{"formula": "C atom adsorbed on Ru(0001) at a F precoverage of 11.8 nm⁻²", "case": "lateral cell area: 1.02 nm²", "xc": "RPBE//rev-vdW-DF2", "remark": "the same calculation in rev-vdW-DF2 missed its lab check on clean surfaces", "formation energy ΔEf with respect to gaseous CH4 and H2 [eV]": 3.12, "change in adsorption energy relative to the clean surface (positive = weaker binding) [eV]": 1.67}
{"formula": "NH2 adsorbed on ethylbenzene-precovered Mo(110) (1.1 PhEt/nm²)", "case": "1.75 nm² cell, PhEt: ethylbenzene", "xc": "r2SCAN+rVV10//rev-vdW-DF2", "remark": "the same calculation in rev-vdW-DF2 missed its lab check on clean surfaces", "formation energy ΔEf with respect to gaseous NH3 and H2 [eV]": -1.26}